First-principles data

Formula  Space group  Case  Theory  Remark  Result
P on In's site near the interface of Al2O3 on In-terminated InP(001)  -  0.9 Å into the InP from interface 1, the upper cation-terminated (001) face of InP against Al2O3, at a site bonded to 2 O + 2 P  DFT-HSE06  one site in one model; one charge is only metastable; includes a wider rearrangement of the stack; not converged with the cell's size; this method missed its lab check  thermodynamic charge transition level ε(0/-1) referenced to the InP valence band maximum 1.73 eV; energy from the 0/-1 defect transition level up to the InP CBM -0.41 eV; (0/-1) charge transition level above the VBM of amorphous Al2O3 3.45 eV; depth of the (0/-1) defect level below the conduction band edge of amorphous Al2O3 1.99 eV; thermodynamic charge transition level ε(-1/-2) referenced to the InP valence band maximum 1.90 eV; energy from the -1/-2 defect transition level up to the InP CBM -0.58 eV
the reaction SiH3Cl* → SiH2Cl* + H* on Si-terminated CoSi2(111) precovered with 1.3 iPr-amd per nm²  -  1.49 nm² cell, iPr-amd: N,N'-diisopropylacetamidinate  harmonic transition-state theory on rev-vdW-DF2  this method missed its lab check on clean surfaces' barriers; DFT didn't follow the whole path  log10(k_f/s⁻¹) at 200 °C 6.6; log10(k_f/s⁻¹) at 300 °C 7.5; log10(k_f/s⁻¹) at 400 °C 8.2; common logarithm of the rate constant of the back reaction in s⁻¹ per site, at 300 °C and unit coverages 0.2
Hf–O bond cleavage in Hf(OH)3-OHf(OH)3 (a cluster model of HfO2) by HF in aqueous solution  -  no further explicit waters, etchant at 1 mol/L, a path on which the metal first binds the new group  r2SCAN-D4/SMD//B3LYP-D4  this method missed its lab check; includes the metal's uptake of water; the metal may hold too few waters; forms with a further bridge, which can be much lower, were left out  G(reactant complex) − G(separated reactants) at 25 °C -23.2 kJ/mol; ΔG‡(TS1) vs. separated reactants (Hf–F formation + H transfer, 25 °C) -16.7 kJ/mol; ΔG(INT1) at 25 °C relative to separated reactants (scissile bond intact, incoming non-water ligand coordinated to the metal) -88.3 kJ/mol; Gibbs free energy of the second transition state (H transfer) relative to the separated reactants at 25 °C -29.0 kJ/mol; Gibbs free energy of the second intermediate (bond intact, new non-water ligand on the metal) relative to the separated reactants at 25 °C -68.5 kJ/mol; Gibbs energy ΔG of the post-reactive complex relative to the reactants at infinite separation (25 °C) -28.2 kJ/mol
InGaZnO4 in a low-density amorphous state at 4.75 g/cm³  -  Zn atom (neighbours O at 1.85, 1.95 and 2.01 Å; nearest metal In at 2.99 Å; 2.25 Å from the defect) at an O vacancy with one H 3.1 Å away (charge 0; as H on metal; the missing O was bonded to 1 In, 1 Ga and 1 Zn; the metals nearest to the vacant site are In at 1.7 Å, Zn at 2.2 Å, Zn at 3.2 Å, In at 3.4 Å and Ga at 3.4 Å)  DFT-r2SCAN  a learned potential made the glass; this form is never the stable one in HSE06  N_s↑ − N_s↓ in the atom's PAW sphere 0.002 electrons; p spin population ρ_p inside the atom's PAW sphere 0.004 electrons; d contribution to the atomic spin moment inside the PAW sphere 0.005 electrons
SiBrI3(a) → SiI3(a) + Br(a) step on the C49-TiSi2(021) slab terminated by Si (bulk cell with a < c < b)  -  -  r2SCAN+rVV10//rev-vdW-DF2  not checked against measurements; the surface itself rearranges; an adsorbate has partly split  Δ_rE for separately adsorbed species -1.83 eV
V_O containing one H in amorphous In_1Sn_1Zn_1O_x  -  charge -1, with H bonded to Zn at 1.62 Å, Zn at 1.94 Å, and 2.64 Å from the nearest O  DFT-r2SCAN  a learned potential made the glass; this method's wavenumbers just missed their lab check  maximum harmonic vibrational wavenumber of H 1558 cm^-1; Bader net charge on hydrogen -0.44 e
MIM structure with a monoclinic HfO2(010) dielectric and TiN(001) electrodes  -  N atom (bonded to 6 Ti at 2.08 to 2.23 Å; 3.0 Å from the defect's centre; 2.1 Å into the electrode from the electrode's other outer plane) at O on N's site (4.2 Å into the electrode from the electrode's outer plane) in a stack  r2SCAN ΔSCF  atoms' shifts narrowly missed their lab check; one small model of the interface; the stack has a lower, rebuilt form  N 1s BE shift vs. the same atom without the defect 0.10 eV
Mo/o-Hf0.5Zr0.5O2/Mo stack in short circuit ((001)-oriented Pca2_1 film, (110)-oriented metal)  -  8 cation planes thick, ordered alloy, bcc Mo strained to fit the film, abrupt single-domain model, polarization counted from cubic fluorite, with Ta in place of the metal of the electrode's first plane at its top interface, polarized toward the top interface  PBEsol with a finer k-mesh on r2SCAN+rVV10 geometries  the same calculation in HSE06 missed its lab check  Φ_n (P pointing away from the interface) 1.33 eV; electron Schottky barrier height with polarization pointing toward the interface 1.03 eV; Φ_p (P pointing away from the interface) 2.71 eV; hole Schottky barrier height with polarization pointing toward the interface 3.02 eV
amorphous indium gallium zinc oxide with an atomic ratio of In:Ga:Zn = 1:4:1  -  O atom (of a hydroxyl; neighbours Ga at 1.87 Å (which has 5 O), Ga at 1.98 Å (5 O); H at 0.964 Å; 0.96 Å from the defect) at interstitial H (charge +1; as a hydroxyl; nearest metals Ga at 2.5 Å, Ga at 2.5 Å, Ga at 2.8 Å, Ga at 2.8 Å and In at 3.0 Å), 1 eV broadening, energy scale calibrated to ZnO's measured peak  LAK with a full core hole on r2SCAN geometries  such values missed their lab check; a learned potential made the glass  O K-edge absorption onset at a cross section of 0.25 Mb 533.77 eV; O K-edge XAS centroid (528–548 eV) 539.33 eV; 1st peak energy in O K-XANES (of 2 peaks) 536.6 eV; O K-edge absorption peak energy (2nd of 2 peaks) 542.1 eV
GaF3(01-12) with one added GaF3 unit  -  reaction Ga* + F* + SiI4(g) → GaI* + SiFI3(g) at the added Ga atom (originally bonded to 6 F), 2.01 nm² cell  rev-vdW-DF2//r2SCAN+rVV10  not checked against measurements  reaction energy of the ligand's uptake -1.05 eV
a 6-atom Sn cluster on monolayer MoTe2  -  unreacted with the surface  DFT-PBEsol  the same calculation in r2SCAN+rVV10 missed its lab check; the flat form isn't level  E_upright/heaped − E_flat -1.25 eV
the reaction MoO2Br2* + Si* → MoO2Br* + SiBr* on Si-terminated Mo3Si(110) precovered with 17.7 Si per nm²  -  1.35 nm² cell  harmonic transition-state theory on optB88-vdW//rev-vdW-DF2  the same calculation in rev-vdW-DF2 missed its lab check on clean surfaces' barriers; the surface itself rearranges; an adsorbed state may be short-lived; the layer rearranges into a higher form than its reference, and a lower one may exist; the search may have missed a lower arrangement of the layer; a lower path, on which other bonds change too, may exist; a lower minimum lies just before the saddle  log10 of the forward reaction rate per site in s⁻¹ at unit coverages and 200 °C 10.1; log10 of the forward reaction rate per site in s⁻¹ at unit coverages and 300 °C 10.5; log10 of the forward reaction rate per site in s⁻¹ at unit coverages and 400 °C 10.8
amorphous In-Zn oxide (In:Zn = 1:2)  -  O atom (bonded to 2 In and 2 Zn; 3.05 Å from the defect) at interstitial H (charge -1; as a hydroxyl; nearest metals Zn at 2.4 Å, Zn at 2.5 Å, In at 2.9 Å, Zn at 3.0 Å and In at 3.1 Å)  DFT-r2SCAN  such values missed their lab check; a learned potential made the glass; it may ionize in a larger cell; metals trap two of the electrons, and in HSE06 such forms are almost never as stable as charge +1; includes a lasting rearrangement of the glass  oxygen-17 quadrupolar coupling C_Q -2.66 MHz; asymmetry η_Q of the quadrupole coupling tensor 0.59
hafnium zirconate (HfZrO4)  Pc, monoclinic  complex formed by a magnesium-on-hafnium substitution and a tungsten-on-hafnium substitution, polar orthorhombic phase, Hf and Zr in alternate (001) planes, charge -2, spin 1, about C1 symmetry, nucleus: Zr with 7 O at 2.03 to 2.26 Å, 3.4 Å from the atom with the most spin  r2SCAN on HSE06 geometries  -  spin density integrated over the atom's Voronoi cell 0.008 electrons
the gas-phase dissociation GeEtCl3 → GeEtCl2 + Cl  -  -  CCSD(T)//ωB97X-D3(BJ)  not checked against measurements  ΔE_diss(0 K) 4.05 eV
fluorinated wurtzite ZnO (10-10) surface with an F coverage of 11.9 nm⁻²  -  ligand transfer F* + SiCl(CH3)3 → Cl* + SiF(CH3)3, which hands Cl to a top Zn atom (originally bonded to 4 F and 1 O), 1.34 nm² cell  rev-vdW-DF2//r2SCAN+rVV10  r2SCAN+rVV10 missed its lab check on barriers; a more strongly bound state lies off this path; the surface is metastable, as it has a lower form  effective activation energy E_a,eff (largest uphill climb from any state to a later one, desorption included) 0.65 eV